When a Sb dopant on a Zn site (site 1 of 2) in Zn₃CdSe₄ (No. 115) (Sb doping level: 4.17%) is calculated with DFT (PBEsol) (remark: doubtful), the total spin moment ms of the cell is 0.250 μB and the max. atomic spin moment ms is 0.074 μB.

We ran r2SCAN+D3(BJ) on silicon monotelluride (No. 5) and found that its cell volume per atom is 30.8 A^3/atom.

When a neutral Pd-on-Ag antisite in AgPd₃La₂P₄ (No. 115) (40-atom simulation cell, with respect to the elemental phases) is calculated with DFT (PBEsol), the formation energy is -1.11 eV.

When the AlPt₆Y₂ (001) surface (No. 12) (12.0 Å slab) is calculated with DFT (r2SCAN), the surface energy γ is 0.92 J/m^2.

When OsRbCsO₄ (No. 82) is calculated with DFT (PBEsol) (remark: doubtful), the hole effective mass (harmonic mean over directions) is 6.469 m_0.

We ran DFT (PBEsol) on the AlCd₂AgO₄ (100) surface (No. 121) (5.1 Å slab) and found that its surface energy γ is 1.24 J/m^2.

We ran optB86b-vdW on a neutral Pt-on-Au antisite in AuPtCa₂N (No. 123) (periodic cell with 30 atoms) and found that its density of states N(E) averaged over approximately EF ± 0.4 eV is 0.422 states/eV per atom.

When Y substituting for Zr (site 1 of 2) in HfZr4Co5 (P4/mmm) (1 in 16) is calculated with DFT (PBEsol), the density of states N(E) averaged over approximately EF ± 0.4 eV is 0.993 states/eV per atom.

We ran DFT (PBEsol) on NiRhFeMo (No. 119) and found that its longitudinal sound velocity vl (polycrystalline) is 6.300 km/s, its transverse elastic wave velocity in the polycrystal is 3.364 km/s and its θD^el is 482.3 K.

When IrSc₆O₁₂ (No. 148) is calculated with hybrid DFT (HSE06), the cell volume per atom is 11.3 A^3/atom.

When neutral Li in an interstitial position in CrIn₂ScS₆ (No. 146) (40-atom simulation cell, with respect to the elemental phases) is calculated with hybrid DFT (HSE06) (remark: doubtful: it includes the strain energy of another functional's geometry), the formation energy is -1.00 eV.

We ran DFT (r2SCAN) on the Cu₅AgNi₂ (110) surface (No. 25) (8.3 Å slab) and found that its density of states N(E) averaged over approximately EF ± 0.2 eV is 0.536 states/eV per atom.

When LuY₃Si₄ (No. 8) is calculated with DFT (PBEsol), the cell volume per atom is 20.7 A^3/atom.

When Cr2Pt6B (Fm-3m) is calculated with DFT (PBEsol), the max. atomic spin moment ms is 3.328 μB, the Poisson's ratio (Voigt–Reuss–Hill average) is 0.379, the longitudinal sound velocity vl (polycrystalline) is 4.395 km/s, the transverse elastic wave velocity in the polycrystal is 1.941 km/s and the θD^el is 269.5 K.

We ran DFT (r2SCAN) on Mg₂Cu₄SiGeSe₄S₄ (No. 38) and found that its formation energy from the elements is -0.70 eV per atom.

We ran DFT (PBEsol) on a Ru dopant on a Co site (next to 4 Co and 8 Pt) in NiPdPt₂Co₂ (No. 99) (Ru doping level: 12.5%) and found that its unit-cell parameter a is 2.655 Å, its lattice constant c is 11.00 Å, its doped-site bond distance d_avg, averaged over the 12 nearest neighbours is 2.654 Å and its change in average atomic volume is 0.938 %.